Computed values

## InGa2Al (P4/mmm)
OFR2 results
DOS within ~0.2 eV of E_F: 0.433 states/eV per atom

## C1 Hf1 N1 Zr1 (#109)
DFT-r2SCAN results
ab-plane electron-phonon resistivity at room temperature: 11.22 μΩ cm
phonon resistivity ρ_ph parallel to c at room temperature: 18.21 μΩ cm
electron-phonon coupling parameter: 0.421
electron mean free path (EMFP) at room temperature: 9.877 nm

## 2H-indium(III) arsenide, +1.6% uniaxial strain parallel to [0001]
DFT-PBEsol results
E(ε) − E(0): 2.105 meV/atom
uniaxial stress σ (positive in tension): 1.497 GPa

## Na2TeO3 (P321)
DFT-r2SCAN results
volumetric mass density: 3.984 g/cm³
⟨d_NN⟩: 2.055 angstrom
length of lattice vector a: 5.736 angstrom
lattice parameter c: 6.482 angstrom
mean Na-site bond distance (CN = 6): 2.536 angstrom